Computed values

interstitial H near the a-Al<sub>2</sub>O<sub>3</sub>/a-InGaZn<sub>4</sub>O<sub>7</sub> interface, 1.5 Å from interface 2 in a-Al<sub>2</sub>O<sub>3</sub>, bonded to 1 O for q = +1 and to 2 Al for q = -1; r²SCAN (remark: one site in one model; a metastable level in HSE06; the same calculation in HSE06 missed its lab check); (0/-1) charge transition level above the VBM of amorphous InGaZn<sub>4</sub>O<sub>7</sub>: 0.67 eV